Task: estimate the rev-vdW-DF2 result for fcc VH2.
Answer: closest H–H separation 2.098 Å, nearest H–V separation 1.817 Å and closest V–V separation 2.967 Å